Relaxed structures from a DFT study of interstitial Cu at the P core of the 30° Shockley partial in GaP (F-43m)

They can include metastable forms and reference structures, such as a clean host or a free molecule. Learned potentials proposed many of the starting structures, and made any amorphous part.

The defect in the dipole's cell (CuGa288P288, charge +3), relaxed in r2SCAN:
577
Lattice="20.6184 -18.908 0.9328 19.5518 18.908 -0.8187 0 0 15.4207" pbc="T T T"
P 12.019 9.047 -0.339
Ga 27.623 9.828 -0.272
P 16.539 5.898 -0.171
Ga 25.437 6.682 -0.191
P 18.74 9.034 -0.157
P 25.412 9.035 -0.198
Ga 14.266 9.821 -0.224
Ga 20.966 9.813 -0.151
P 14.285 12.188 -0.205
P 21.076 2.742 -0.056
Ga 16.618 3.543 -0.107
Ga 23.286 3.535 -0.081
P 23.226 5.89 -0.136
Ga 18.77 6.676 -0.139
P 20.963 12.172 -0.122
Ga 23.183 12.95 -0.149
Ga 16.528 12.966 -0.132
P 16.584 15.332 -0.052
P 23.197 15.309 -0.081
Ga 14.647 0.393 0.048
Ga 18.828 16.13 -0.026
P 12.487 -0.441 0.114
P 18.981 -0.399 0.073
Ga 21.196 0.386 0.063
Ga 25.839 -2.757 0.245
Ga 12.5 -2.808 0.273
P 28.168 -6.68 0.396
P 30.423 -3.468 0.394
Ga 10.311 -6.044 0.455
Ga 30.407 -5.865 0.486
P 10.338 -3.717 0.454
P 8.07 -6.737 0.569
Ga 5.847 -2.818 0.673
Ga 32.696 -2.781 0.78
P 5.881 -0.44 0.793
Ga 3.735 0.412 0.913
P 32.963 -0.407 1.098
P 39.625 -0.408 1.058
Ga 37.425 0.404 1.11
P 4.032 2.762 1.153
Ga 6.273 3.567 1.23
Cu 8.848 1.871 1.3
P 6.379 5.915 1.325
Ga 33.221 3.645 1.394
P 9.223 -0.54 1.517
Ga 30.982 0.641 1.506
P 33.212 5.978 1.459
Ga 8.634 6.661 1.513
P 30.995 2.922 1.592
Ga 28.762 6.727 1.621
P 28.749 9.071 1.637
Ga 10.896 9.846 1.566
P 11.04 2.699 1.679
Ga 13.299 3.555 1.736
P 13.17 5.903 1.665
P 26.561 5.913 1.733
Ga 15.416 6.683 1.743
P 15.389 9.043 1.718
Ga 24.299 9.814 1.738
P 17.732 2.746 1.847
Ga 26.596 3.561 1.775
P 19.887 5.89 1.797
Ga 22.108 6.675 1.789
P 22.08 9.032 1.774
Ga 17.626 9.82 1.769
P 17.635 12.182 1.797
P 24.293 12.172 1.762
Ga 19.866 12.965 1.816
P 24.407 2.747 1.853
Ga 19.954 3.533 1.858
P 19.912 15.328 1.893
Ga 22.138 16.123 1.877
P 15.659 -0.401 2.033
P 22.346 -0.404 1.994
P 28.995 -0.388 1.982
Ga 11.37 0.346 1.994
Ga 17.872 0.392 1.997
Ga 24.556 0.392 1.969
P 18.012 -16.138 2.108
Ga 20.24 -15.339 2.082
P 20.244 -3.542 2.114
Ga 15.785 -2.76 2.133
Ga 22.467 -2.761 2.121
P 20.298 -12.98 2.161
Ga 15.883 -12.165 2.209
Ga 22.528 -12.193 2.175
P 15.875 -9.815 2.239
P 22.553 -9.832 2.205
Ga 18.097 -9.036 2.201
P 18.074 -6.68 2.187
P 24.786 -6.688 2.228
Ga 20.298 -5.9 2.176
P 13.577 -3.56 2.218
P 26.994 -3.534 2.215
Ga 24.788 -9.053 2.252
Ga 13.617 -5.919 2.259
Ga 27.023 -5.906 2.299
Ga 9.169 -2.879 2.306
Ga 29.237 -2.755 2.27
P 29.278 -9.87 2.401
Ga 11.42 -9.066 2.366
P 11.405 -6.716 2.395
P 31.53 -6.679 2.451
Ga 6.957 -5.963 2.508
Ga 33.782 -5.929 2.646
P 6.962 -3.603 2.556
Ga 7.088 0.376 2.638
P 33.826 -3.554 2.719
Ga 36.09 -2.781 2.811
P 2.724 -0.414 2.855
Ga 0.527 0.403 2.908
P 36.264 -0.407 3.009
Ga 34.093 0.456 3.068
P 7.472 2.72 3.144
P 34.25 2.804 3.308
Ga 32.108 6.729 3.414
Ga 9.817 3.467 3.542
Ga 29.85 3.65 3.548
P 9.775 5.842 3.469
P 29.88 5.979 3.54
P 12.017 9.039 3.519
Ga 12.022 6.662 3.574
Ga 14.26 9.823 3.634
Ga 27.631 9.837 3.575
P 14.365 2.738 3.717
P 27.7 2.783 3.719
P 16.534 5.89 3.687
P 23.229 5.893 3.715
Ga 18.767 6.673 3.718
Ga 25.44 6.69 3.664
P 18.742 9.033 3.699
P 25.417 9.044 3.655
Ga 20.969 9.817 3.705
P 14.276 12.194 3.654
P 20.977 12.179 3.732
Ga 16.52 12.968 3.724
Ga 23.2 12.963 3.707
P 21.079 2.743 3.795
Ga 16.606 3.531 3.758
Ga 23.286 3.538 3.773
P 16.567 15.334 3.804
P 23.246 15.329 3.775
Ga 18.809 16.128 3.829
P 19.012 -0.403 3.917
P 25.663 -0.408 3.929
Ga 14.49 0.385 3.933
Ga 21.216 0.388 3.903
Ga 27.838 0.443 3.882
P 21.327 -16.14 4.007
Ga 23.562 -15.338 4.025
Ga 19.121 -2.76 4.031
P 12.244 -0.429 4.05
Ga 16.93 -15.327 4.053
P 16.966 -12.97 4.126
P 23.637 -12.981 4.107
Ga 19.193 -12.185 4.096
P 19.204 -9.826 4.126
Ga 21.432 -9.045 4.129
P 21.418 -6.685 4.112
Ga 16.958 -5.906 4.116
Ga 23.649 -5.91 4.141
P 16.907 -3.549 4.057
P 23.601 -3.547 4.071
Ga 12.448 -2.782 4.137
Ga 25.831 -2.768 4.111
Ga 25.874 -12.198 4.178
P 25.913 -9.835 4.195
Ga 14.764 -9.047 4.179
P 14.741 -6.695 4.171
P 12.547 -9.841 4.26
Ga 28.156 -9.06 4.303
P 28.166 -6.681 4.255
Ga 10.258 -5.895 4.307
P 10.218 -3.494 4.317
P 30.424 -3.48 4.271
P 8.062 -6.718 4.422
Ga 30.407 -5.877 4.35
Ga 5.923 -2.809 4.538
Ga 32.694 -2.774 4.647
P 6.169 -0.438 4.655
Ga 3.92 0.393 4.75
P 39.554 -0.408 4.912
P 32.938 -0.397 4.97
Ga 37.356 0.409 4.971
P 4.085 2.756 5
Ga 6.325 3.553 5.116
P 6.394 5.909 5.171
Ga 33.212 3.642 5.277
P 33.208 5.976 5.33
Ga 8.646 6.662 5.365
Ga 10.896 9.848 5.423
Ga 30.96 0.643 5.458
P 10.957 2.665 5.536
P 30.983 2.925 5.474
P 13.156 5.875 5.526
Ga 28.754 6.732 5.485
P 28.746 9.074 5.485
Ga 13.209 3.51 5.61
P 26.554 5.915 5.587
Ga 15.401 6.669 5.598
Ga 22.109 6.671 5.643
P 15.384 9.033 5.57
P 22.078 9.027 5.629
Ga 17.622 9.815 5.621
Ga 24.296 9.807 5.593
P 17.635 12.179 5.646
P 24.287 12.162 5.623
P 17.738 2.745 5.701
P 24.393 2.746 5.709
Ga 19.958 3.531 5.712
Ga 26.581 3.566 5.651
P 19.889 5.888 5.651
Ga 19.867 12.965 5.665
P 19.915 15.329 5.735
Ga 22.142 16.13 5.718
P 15.681 -0.407 5.833
Ga 17.886 0.39 5.818
Ga 24.513 0.39 5.832
Ga 20.225 -15.337 5.942
P 22.315 -0.409 5.85
P 28.969 -0.396 5.854
P 17.995 -16.137 5.969
P 20.291 -12.979 6.018
Ga 22.521 -12.189 6.035
P 18.07 -6.683 6.047
Ga 20.294 -5.904 6.034
P 13.58 -3.57 6.043
P 20.237 -3.546 5.973
Ga 15.786 -2.765 5.973
Ga 22.458 -2.766 5.979
Ga 15.879 -12.167 6.072
P 15.872 -9.817 6.101
P 22.549 -9.831 6.061
Ga 24.785 -9.053 6.112
Ga 18.095 -9.039 6.06
P 24.782 -6.689 6.086
Ga 13.621 -5.927 6.1
P 26.985 -3.538 6.077
Ga 29.228 -2.761 6.145
Ga 11.179 0.352 6.051
Ga 11.419 -9.072 6.186
P 11.407 -6.724 6.182
Ga 27.019 -5.909 6.16
P 29.281 -9.869 6.254
P 31.53 -6.679 6.313
Ga 6.949 -5.978 6.376
Ga 9.155 -2.89 6.372
Ga 33.777 -5.914 6.507
P 6.949 -3.63 6.452
P 33.814 -3.539 6.592
P 2.745 -0.405 6.644
Ga 36.08 -2.773 6.672
Ga 0.54 0.404 6.708
Ga 7.088 0.41 6.692
P 36.229 -0.402 6.882
Ga 34.036 0.444 7.007
P 7.469 2.734 7.026
P 9.157 -0.6 7.061
P 34.236 2.798 7.185
P 9.771 5.846 7.327
Ga 32.091 6.746 7.281
Ga 9.764 3.468 7.368
Ga 29.848 3.647 7.445
P 29.868 5.983 7.397
Ga 12.016 6.664 7.426
P 12.018 9.04 7.374
Ga 27.622 9.823 7.43
P 16.538 5.895 7.54
Ga 25.435 6.68 7.526
P 25.411 9.032 7.511
Ga 14.262 9.822 7.485
P 14.283 12.191 7.502
P 14.383 2.739 7.562
P 27.69 2.779 7.571
Ga 16.608 3.54 7.607
Ga 23.283 3.532 7.636
P 23.224 5.888 7.573
Ga 18.769 6.675 7.571
P 18.74 9.033 7.553
Ga 20.967 9.814 7.56
P 20.966 12.174 7.587
Ga 16.526 12.968 7.574
Ga 23.186 12.955 7.561
P 16.582 15.332 7.648
P 23.206 15.315 7.629
Ga 27.797 0.433 7.737
P 21.073 2.74 7.654
Ga 18.825 16.131 7.678
P 21.337 -16.141 7.849
P 18.978 -0.401 7.778
P 25.624 -0.408 7.769
Ga 14.636 0.394 7.765
Ga 21.191 0.384 7.766
Ga 16.913 -15.331 7.917
Ga 23.575 -15.343 7.868
P 23.592 -3.553 7.927
P 16.891 -3.543 7.914
Ga 19.108 -2.758 7.887
P 12.48 -0.447 7.851
P 16.963 -12.974 7.986
P 23.642 -12.985 7.954
Ga 19.188 -12.189 7.956
Ga 25.884 -12.21 8.032
P 19.203 -9.831 7.983
P 25.915 -9.844 8.049
Ga 14.753 -9.041 8.038
Ga 21.43 -9.049 7.987
P 14.727 -6.687 8.03
P 21.415 -6.69 7.969
Ga 16.948 -5.902 7.973
Ga 23.645 -5.913 7.999
Ga 12.497 -2.814 7.986
Ga 25.816 -2.763 7.968
P 12.528 -9.812 8.117
P 28.165 -6.683 8.113
P 30.426 -3.473 8.133
Ga 28.157 -9.061 8.158
Ga 10.316 -6.061 8.155
Ga 30.405 -5.865 8.208
P 10.348 -3.747 8.158
P 8.072 -6.744 8.274
Ga 5.858 -2.798 8.391
Ga 32.693 -2.709 8.523
P 5.899 -0.419 8.523
Ga 3.751 0.421 8.628
P 39.615 -0.406 8.747
Ga 37.414 0.403 8.799
P 32.844 -0.351 8.892
P 4.058 2.767 8.864
Ga 6.324 3.539 8.941
P 6.387 5.898 9.038
Ga 33.161 3.625 9.147
P 33.202 5.967 9.183
Ga 8.64 6.659 9.217
P 9.216 -0.607 9.324
P 10.994 2.694 9.343
P 30.952 2.896 9.332
Ga 28.748 6.748 9.337
P 28.743 9.085 9.344
Ga 10.895 9.848 9.277
Ga 13.224 3.53 9.448
P 13.168 5.889 9.374
P 26.556 5.909 9.446
P 15.388 9.038 9.424
Ga 24.298 9.812 9.448
Ga 26.598 3.553 9.519
P 19.888 5.888 9.508
Ga 15.407 6.677 9.451
Ga 22.109 6.672 9.501
P 22.079 9.029 9.484
Ga 17.624 9.818 9.477
P 17.634 12.181 9.503
P 24.292 12.167 9.472
Ga 19.865 12.965 9.523
P 28.881 -0.398 9.646
P 17.732 2.745 9.557
P 24.402 2.746 9.569
Ga 19.954 3.531 9.571
P 19.91 15.328 9.597
Ga 22.137 16.124 9.582
P 15.664 -0.401 9.743
P 22.318 -0.409 9.705
Ga 11.309 0.369 9.7
Ga 17.876 0.391 9.708
Ga 24.516 0.39 9.689
P 18.009 -16.14 9.818
Ga 20.236 -15.341 9.792
P 20.235 -3.547 9.824
Ga 15.786 -2.759 9.844
Ga 22.456 -2.765 9.834
P 20.297 -12.983 9.871
Ga 15.868 -12.171 9.927
Ga 22.528 -12.199 9.888
P 22.55 -9.838 9.917
Ga 18.091 -9.04 9.913
P 18.069 -6.684 9.898
P 24.777 -6.699 9.941
Ga 20.292 -5.904 9.887
P 13.58 -3.562 9.929
P 26.969 -3.547 9.929
Ga 30.93 0.636 9.946
P 15.869 -9.819 9.952
Ga 24.785 -9.062 9.967
Ga 13.617 -5.92 9.97
Ga 27.01 -5.911 10.013
Ga 9.188 -2.898 10.008
Ga 29.194 -2.726 9.976
P 29.28 -9.871 10.111
Ga 11.42 -9.069 10.078
P 11.409 -6.723 10.102
P 31.534 -6.678 10.164
Ga 6.955 -5.969 10.215
P 6.973 -3.616 10.262
Ga 7.211 0.377 10.329
Ga 33.785 -5.919 10.353
P 33.838 -3.552 10.426
Ga 36.102 -2.779 10.518
P 2.717 -0.413 10.552
Ga 0.523 0.404 10.603
P 36.327 -0.417 10.711
Ga 34.143 0.377 10.787
P 7.51 2.694 10.85
P 34.251 2.762 11.017
Ga 32.097 6.74 11.131
Ga 9.786 3.449 11.187
P 9.779 5.833 11.174
P 12.018 9.038 11.227
Ga 29.881 3.71 11.269
P 29.861 6.028 11.254
Ga 12.019 6.661 11.274
Ga 14.262 9.82 11.339
Ga 27.628 9.839 11.288
P 14.362 2.74 11.414
P 27.73 2.762 11.428
P 16.533 5.89 11.395
P 23.23 5.892 11.429
Ga 18.766 6.673 11.427
Ga 25.441 6.688 11.378
P 18.741 9.033 11.408
P 25.416 9.042 11.367
Ga 20.969 9.817 11.415
P 14.28 12.188 11.357
P 20.975 12.179 11.441
Ga 16.522 12.964 11.433
Ga 23.199 12.963 11.415
P 21.08 2.743 11.509
Ga 16.6 3.531 11.463
Ga 23.288 3.535 11.489
P 16.575 15.327 11.511
P 23.245 15.328 11.481
Ga 18.813 16.125 11.537
P 19.015 -0.403 11.632
P 25.614 -0.408 11.644
Ga 14.492 0.39 11.639
Ga 21.218 0.388 11.625
Ga 27.801 0.383 11.586
P 21.334 -16.14 11.712
Ga 23.573 -15.342 11.729
Ga 19.121 -2.76 11.744
P 12.248 -0.421 11.735
Ga 16.908 -15.336 11.76
P 16.965 -12.977 11.835
P 23.642 -12.985 11.818
Ga 19.188 -12.189 11.806
P 19.201 -9.83 11.837
Ga 21.429 -9.048 11.839
P 21.413 -6.689 11.823
Ga 16.958 -5.904 11.827
P 23.589 -3.553 11.783
P 16.907 -3.547 11.769
Ga 12.447 -2.776 11.842
Ga 25.813 -2.762 11.821
Ga 25.885 -12.213 11.89
P 25.918 -9.845 11.908
Ga 14.763 -9.043 11.891
P 14.742 -6.691 11.884
Ga 23.643 -5.913 11.852
P 12.547 -9.83 11.976
Ga 28.159 -9.054 12.01
P 28.171 -6.675 11.962
Ga 10.263 -5.908 12.016
P 10.229 -3.522 12.018
P 30.44 -3.452 11.962
P 8.062 -6.718 12.132
Ga 30.41 -5.847 12.052
Ga 5.924 -2.809 12.233
P 6.155 -0.438 12.315
Ga 32.731 -2.745 12.355
Ga 3.913 0.387 12.447
Ga 31.015 0.631 12.444
P 39.582 -0.413 12.619
P 33.066 -0.414 12.731
Ga 37.396 0.405 12.671
P 4.087 2.747 12.715
Ga 6.343 3.513 12.754
P 6.401 5.878 12.891
Ga 33.195 3.631 12.964
P 33.215 5.971 13.033
P 31.002 2.878 13.136
Ga 8.644 6.662 13.055
Ga 10.896 9.851 13.126
P 10.963 2.67 13.205
P 13.158 5.878 13.23
Ga 28.75 6.751 13.199
P 28.744 9.09 13.206
Ga 13.214 3.514 13.305
Ga 26.603 3.555 13.335
P 26.558 5.912 13.299
Ga 15.403 6.67 13.306
P 15.385 9.033 13.279
P 22.078 9.028 13.339
Ga 17.622 9.815 13.332
Ga 24.296 9.807 13.303
P 24.285 12.161 13.332
P 17.739 2.747 13.407
P 24.407 2.748 13.424
Ga 19.959 3.533 13.422
P 19.889 5.889 13.362
Ga 22.11 6.672 13.353
P 17.635 12.178 13.359
Ga 19.866 12.964 13.376
P 19.913 15.327 13.447
Ga 22.139 16.126 13.424
P 15.687 -0.406 13.539
P 29.086 -0.341 13.485
Ga 17.891 0.392 13.531
Ga 20.228 -15.336 13.645
P 22.323 -0.405 13.578
Ga 24.525 0.392 13.558
P 18.003 -16.138 13.669
P 20.295 -12.978 13.725
Ga 22.524 -12.188 13.741
Ga 20.295 -5.902 13.745
P 20.238 -3.544 13.686
Ga 15.788 -2.763 13.684
Ga 22.46 -2.763 13.692
Ga 11.191 0.359 13.724
Ga 15.879 -12.166 13.777
P 15.875 -9.815 13.811
P 22.552 -9.829 13.77
Ga 18.096 -9.037 13.77
Ga 24.788 -9.049 13.818
P 18.071 -6.681 13.759
P 24.787 -6.685 13.793
Ga 13.621 -5.921 13.811
P 13.581 -3.564 13.751
P 26.999 -3.526 13.774
Ga 29.229 -2.689 13.807
Ga 11.418 -9.062 13.903
P 11.406 -6.713 13.903
Ga 27.024 -5.896 13.861
P 29.281 -9.869 13.961
P 31.532 -6.674 14.013
Ga 6.947 -5.981 14.084
Ga 9.159 -2.912 14.054
Ga 33.786 -5.93 14.212
P 6.946 -3.633 14.154
P 33.839 -3.564 14.288
P 2.741 -0.409 14.349
Ga 36.1 -2.778 14.382
Ga 0.539 0.404 14.425
Ga 7.062 0.365 14.355
P 36.313 -0.413 14.599
Ga 34.143 0.437 14.64
P 9.164 -0.612 14.688
P 7.474 2.695 14.78
P 34.261 2.792 14.866
Ga 9.806 3.526 15.013
P 9.773 5.875 15.036
Ga 32.099 6.752 14.972
Ga 29.883 3.637 15.06
P 29.882 5.977 15.098
Ga 12.029 6.673 15.128
P 14.392 2.738 15.258
P 27.722 2.785 15.274
Ga 27.896 0.438 15.371
P 25.7 -0.398 15.483
P 21.333 -16.14 15.557
Ga 16.929 -15.328 15.617
Ga 23.569 -15.342 15.57
P 16.893 -3.541 15.626
P 23.609 -3.543 15.636
Ga 19.11 -2.756 15.599
P 16.971 -12.971 15.69
P 23.641 -12.984 15.663
Ga 19.195 -12.185 15.662
Ga 25.881 -12.209 15.731
P 19.208 -9.826 15.692
Ga 14.756 -9.038 15.745
Ga 21.435 -9.043 15.695
P 14.729 -6.683 15.74
P 21.423 -6.684 15.678
Ga 16.95 -5.899 15.683
Ga 23.653 -5.905 15.704
P 12.531 -9.808 15.828
P 25.916 -9.842 15.755
Ga 28.157 -9.061 15.863
